First-principles data

a-InGaZnO4 (low density, 4.75 g/cc), O atom (of a hydroxyl; neighbours Ga at 1.82 Å (which has 4 O), In at 2.24 Å (6 O); H at 1.006 Å; 1.01 Å from the defect) at interstitial H (charge -1; as a hydroxyl; nearest metals Ga at 2.4 Å, In at 2.5 Å, In at 2.6 Å, In at 2.8 Å and Ga at 3.0 Å) / HSE06 on r2SCAN geometries (remark: such values missed their lab check; a learned potential made the glass; it may ionize in a larger cell; metals trap two of the electrons, and in HSE06 such forms are almost never as stable as charge +1) / ¹⁷O quadrupole coupling constant (C_Q) 5.55 MHz / asymmetry ηQ of the quadrupole coupling tensor 0.74